Within r2SCAN+rVV10, TaVGe (space group I4/mmm, tetragonal) is found to have an electronic density of states near the Fermi level (within about 0.2 eV) of 0.552 states/eV per atom and a ΔE (vs. P4/nmm phase) of 10.52 meV/atom.
Within PBEsol, K3O4Cl (space group I4/mmm) is found to have an electronic density of states near the Fermi level (within about 0.2 eV) of 1.452 states/eV per atom, a Voigt–Reuss–Hill shear modulus of 9.20 GPa, a Young's modulus (Voigt–Reuss–Hill average) of 24.25 GPa, a stiffness matrix element C11 of 35.06 GPa, a stiffness matrix element C12 of 21.98 GPa and a stiffness matrix element C13 of 6.68 GPa.